Simulation summary

compound & case & method & remark & result \\
\hline
Pca2_1 Hf$_{0.5}$Zr$_{0.5}$O$_{2}$ (100) slab in vacuum (6 cation layers) & polar axis: c, ordering: alternate Hf and Zr planes, adsorbate loading per face: 1 HCl per 26 Å² & HSE06 on r2SCAN+rVV10 geometries & not checked against measurements; sensitive to the arrangement of H & ΔE$_{vac}$ (P+ surface minus P− surface) -0.23 eV; ionisation potential shift relative to the clean slab (measured from the bulk valence band maximum, averaged over the two faces) 0.57 eV \\
a free-standing (011) film of 8 cation layers cut from polar orthorhombic (Pca21) HfO2 & polar axis c, with 1 H2O taken up on each face per 37 Å² cell & r2SCAN on r2SCAN+rVV10 geometries & not checked against measurements; sensitive to the arrangement of H & ΔE$_{vac}$ (P+ surface minus P− surface) -2.40 eV \\
a free-standing (0001) film of 6 cation layers cut from wurtzite (P63mc) AlN & 2×2 cell, with 3 × (Cl⁻ added on the positive face and H⁺ added on the negative face) per 33 Å² cell & r2SCAN on r2SCAN+rVV10 geometries & not checked against measurements; sensitive to the arrangement of H & ΔE$_{vac}$ (P+ surface minus P− surface) 4.46 eV \\
Pca2_1 ZrO$_{2}$ (101) slab in vacuum (4 cation layers) & polar axis [001], coverage of 3 H$_{2}$O per 37 Å² on each face, with 1 H⁺ per 37 Å² shifted from the positive face to the negative face & PBEsol on r2SCAN+rVV10 geometries & not checked against measurements; sensitive to the arrangement of H & ΔE$_{vac}$ (P+ surface minus P− surface) -0.36 eV \\